Calculated properties

* monoclinic VBaSe$_{4}$ (space group #14): DFT-r2SCAN density 4.53 g/cm³, E$_{compound}$ − E$_{competing}$ phases 77 meV per atom, E$_{coh}$ 3.97 eV atom⁻¹
* ZrWO4 (space group P21/c): DFT-r2SCAN density 8.18 g/cm³, E$_{compound}$ − E$_{competing}$ phases 23 meV per atom, E$_{coh}$ 7.07 eV atom⁻¹, total density of states (TDOS) at E$_{F}$ 0.07 per eV per atom